First-principles data

| Compound | Space group | Method | Remark | Enthalpy of mixing ΔH_mix from the Cm end members ScGe2SbSe5 and ScGe2SbS5 [meV per atom] |
|---|---|---|---|---|
| ScGe2SbSe2S3 | Cm | HSE06 | doubtful: the cell and its end members may not have kept one structure | 6.364 |
| ScGe2SbSeS4 | Cm | r2SCAN+rVV10 | doubtful: the cell and its end members may not have kept one structure | 6.238 |